Simulation summary

Q: What does transition-state theory on optB88-vdW//r2SCAN+rVV10 give for tetraisopropoxohafnium adsorbed on methyl-terminated amorphous SiO2 with residual OH (2.8 Si-CH3 and 1.4 OH per nm²), a model of SiOCH (10 Pa gas pressure, 1.45 nm² cell) (remark: not checked against measurements; one patch of a glass that a learned potential made; the slab may have a lower form)?
A: The log10(equilibrium coverage) of the molecularly adsorbed species at 250 °C, as a fraction of sites and with reactions neglected is -3.1.